First-principles data

methylated a-SiO2 (SiOCH model) with 2.8 Si-CH3 and 1.4 OH per nm², bis(ethylcyclopentadienyl)ruthenium adsorbed on a full inhibitor layer of (dimethylamino)dimethyl(octyl)silane (bound by SiMe2(nOct)(NMe2) + H* → SiC10H23* + C2H7N; 0.7 per nm²), 1.45 nm² periodic slab model
functional: transition-state theory on r²SCAN+rVV10
remark: not checked against measurements; one patch of a glass that a learned potential made; the slab may have a lower form; with estimated vibrations
molecular desorption activation energy from the local Arrhenius slope at 250 °C: 0.58 eV
log10 of the prefactor of molecular desorption in s⁻¹ at 250 °C: 18.2
base-10 logarithm of the rate constant for desorption of the intact molecule in s⁻¹ at 150 °C: 11.3
base-10 logarithm of the rate constant for desorption of the intact molecule in s⁻¹ at 250 °C: 12.7

bare Ru(0001) surface, isopropoxodimethylaluminium adsorbed on a full inhibitor layer of aniline (bound by aniline → C6H6N* + ½ H2; 1.9 per nm²), less one molecule per cell,, 1.57 nm² periodic slab model
functional: transition-state theory on rev-vdW-DF2//r²SCAN+rVV10
remark: not checked against measurements; with estimated vibrations
molecular desorption activation energy from the local Arrhenius slope at 250 °C: 2.04 eV
base-10 logarithm of the rate constant for desorption of the intact molecule in s⁻¹ at 150 °C: -4.6
base-10 logarithm of the rate constant for desorption of the intact molecule in s⁻¹ at 250 °C: 0.0
base-10 logarithm of the rate constant for desorption of the intact molecule in s⁻¹ at 350 °C: 3.2

non-crystalline Al2O3 with 7.2 surface OH groups per square nanometer, isopropoxodimethylaluminium adsorbed on a full inhibitor layer of bis(dimethylamino)dimethylsilane (bound by SiMe2(NMe2)2 + H* → SiC4H12N* + C2H7N; 1.8 per nm²), less one molecule per cell,, 1.11 nm² periodic slab model
functional: transition-state theory on optB88-vdW//r²SCAN+rVV10
remark: not checked against measurements; one patch of a glass that a learned potential made; the slab has a lower form; with estimated vibrations
molecular desorption activation energy from the local Arrhenius slope at 250 °C: 2.37 eV
base-10 logarithm of the rate constant for desorption of the intact molecule in s⁻¹ at 150 °C: -7.7
base-10 logarithm of the rate constant for desorption of the intact molecule in s⁻¹ at 250 °C: -2.2
base-10 logarithm of the rate constant for desorption of the intact molecule in s⁻¹ at 350 °C: 1.4

bare W(110) surface, MoOF4 adsorbed on a full inhibitor layer of acetylacetone (enol) (bound by Hacac → C5H7O2* + ½ H2; 2.7 per nm²), 1.48 nm² periodic slab model
functional: transition-state theory on optB88-vdW//r²SCAN+rVV10
remark: not checked against measurements; the adsorbed precursor is ionized, so this holds only at about one per cell; with estimated vibrations
molecular desorption activation energy from the local Arrhenius slope at 400 °C: 0.99 eV
base-10 logarithm of the rate constant for desorption of the intact molecule in s⁻¹ at 250 °C: 6.3
base-10 logarithm of the rate constant for desorption of the intact molecule in s⁻¹ at 400 °C: 8.5
base-10 logarithm of the rate constant for desorption of the intact molecule in s⁻¹ at 550 °C: 9.8

amorphous Si3N4 with 4.3 NH2 and 4.3 NH per nm², (cyclopentadienyl)tris(dimethylamido)hafnium adsorbed on a full inhibitor layer of methanesulfonic acid (bound by MeSO3H + NH2* → CH3SO3* + NH3; 3.4 per nm²), 1.16 nm² cell
functional: transition-state theory on HSE06-D3(BJ)//r²SCAN+rVV10
remark: not checked against measurements; one patch of a glass that a learned potential made; the slab has a lower form; with estimated vibrations
molecular desorption activation energy from the local Arrhenius slope at 250 °C: 0.76 eV
base-10 logarithm of the rate constant for desorption of the intact molecule in s⁻¹ at 150 °C: 10.1
base-10 logarithm of the rate constant for desorption of the intact molecule in s⁻¹ at 250 °C: 11.8
base-10 logarithm of the rate constant for desorption of the intact molecule in s⁻¹ at 350 °C: 13.0